{"compound": "EtOH adsorbed on hydroxylated α-Al2O3(0001), with 5.1 terminal OH and 5.1 bridging OH per nm²", "system": "coverage 0.73 × 10¹⁴ cm⁻², molecular state", "method": "r2SCAN+rVV10", "remark": "a bond of the surface opens", "deformation energy of the substrate [eV]": 1.14, "adsorbate contribution to the deformation energy [eV]": 0.09, "adsorbate-surface interaction energy relative to the deformed fragments [eV]": -2.48, "non-local dispersion part of the adsorption energy [eV]": -0.33}
{"compound": "CH4 adsorbed on a clean amorphous HfO2 surface", "system": "coverage 0.84 × 10¹⁴ cm⁻², molecular state", "method": "r2SCAN+rVV10", "remark": "one small patch, and a learned potential made the glass", "deformation energy of the substrate [eV]": 0.05, "adsorbate contribution to the deformation energy [eV]": 0.04, "adsorbate-surface interaction energy relative to the deformed fragments [eV]": -0.55, "non-local dispersion part of the adsorption energy [eV]": -0.16, "ΔE_ZPE on adsorption [eV]": 0.05, "highest harmonic vibrational frequency of the adsorbate [cm^-1]": 3186}